Sc4CoAl [F-43m] by r²SCAN (remark: metallic, and in good metals electrons carry most of the heat) -> bulk modulus divided by modulus of rigidity 2.48, longitudinal sound velocity 5.68 km s⁻¹, transverse sound velocity 2.91 km s⁻¹, mean sound speed 3.26 km s⁻¹, Debye temperature θD 358 K, minimum lattice thermal conductivity 0.87 W/m·K